{"compound": "ordered Sn₀.₅Ge₀.₅S₀.₅Te₀.₂₅Se₀.₂₅", "space_group": "No. 6", "method": "DFT-LDA", "hole effective mass m_h* harmonically averaged over directions [m_e]": 0.321, "G_VRH [GPa]": 20.34, "VRH Young's modulus [GPa]": 51.45, "maximum phonon frequency at Γ (simulation cell) [cm-1]": 251.1, "Poisson's ratio from the Hill-averaged bulk and shear moduli": 0.265}
{"compound": "Sr₂HfS₄", "space_group": "No. 139", "method": "optPBE-vdW", "hole effective mass m_h* harmonically averaged over directions [m_e]": 0.818, "G_VRH [GPa]": 31.10, "VRH Young's modulus [GPa]": 80.05, "second-order elastic constant C11 [GPa]": 130.4, "second-order elastic constant C12 [GPa]": 23.80}
{"compound": "BaCaLi2P2", "space_group": "P-3m1", "method": "r2SCAN meta-GGA", "hole effective mass m_h* harmonically averaged over directions [m_e]": 0.277}
{"compound": "Li₂ZnSiTe₄", "space_group": "No. 121", "method": "BLYP+D3(BJ)-ATM", "hole effective mass m_h* harmonically averaged over directions [m_e]": 0.363, "G_VRH [GPa]": 14.08, "VRH Young's modulus [GPa]": 37.45, "second-order elastic constant C11 [GPa]": 50.98, "second-order elastic constant C12 [GPa]": 34.79}
{"compound": "ordered NaGaTe₀.₅Se₁.₅", "space_group": "No. 5", "method": "DFT (PBEsol)", "hole effective mass m_h* harmonically averaged over directions [m_e]": 0.427, "G_VRH [GPa]": 6.59, "VRH Young's modulus [GPa]": 18.28, "Poisson's ratio from the Hill-averaged bulk and shear moduli": 0.386, "speed of sound (longitudinal, polycrystalline) [km/s]": 2.935}
{"compound": "ordered Mg₀.₂₅Hg₀.₁₂₅Zn₀.₆₂₅S", "space_group": "No. 156", "method": "r2SCAN+rVV10", "hole effective mass m_h* harmonically averaged over directions [m_e]": 0.589}
{"compound": "Ba3SrAu2O4I2", "space_group": "Cm", "method": "r2SCAN meta-GGA", "hole effective mass m_h* harmonically averaged over directions [m_e]": 5.488, "maximum phonon frequency at Γ (simulation cell) [cm-1]": 585.9, "mixing energy relative to Ba₂AuO₂I and Sr₂AuO₂I in the R-3m structure [meV/atom]": 5.305}
{"compound": "ZnIn₃PTe₃Se", "space_group": "No. 1", "method": "DFT-LDA", "hole effective mass m_h* harmonically averaged over directions [m_e]": 0.152}
{"compound": "In2SeS", "space_group": "Pmn21", "method": "r2SCAN meta-GGA", "hole effective mass m_h* harmonically averaged over directions [m_e]": 0.555}
{"compound": "ordered ZrSn₀.₅Ge₀.₅O₄", "space_group": "No. 65", "method": "rSCAN", "hole effective mass m_h* harmonically averaged over directions [m_e]": 1.773}
{"compound": "Rb4SSe", "space_group": "P4/mmm", "method": "DFT (PBEsol)", "remark": "doubtful", "hole effective mass m_h* harmonically averaged over directions [m_e]": 2.581}
{"compound": "Mg6PbO8", "space_group": "Fm-3m", "method": "DFT (PBEsol)", "remark": "doubtful", "hole effective mass m_h* harmonically averaged over directions [m_e]": 1.456}
{"compound": "Mg2SnGeAs4", "space_group": "I-4", "method": "MGGAC", "hole effective mass m_h* harmonically averaged over directions [m_e]": 0.312}
{"compound": "Sc₂GeS₄", "space_group": "No. 12", "method": "mTASK", "hole effective mass m_h* harmonically averaged over directions [m_e]": 0.710}
{"compound": "ordered CdSiAs₀.₅Sb₁.₅", "space_group": "No. 5", "method": "r2SCAN meta-GGA", "hole effective mass m_h* harmonically averaged over directions [m_e]": 0.100, "maximum phonon frequency at Γ (simulation cell) [cm-1]": 351.3}
{"compound": "AlGeP", "space_group": "P3m1", "method": "SCAN+rVV10", "hole effective mass m_h* harmonically averaged over directions [m_e]": 0.174}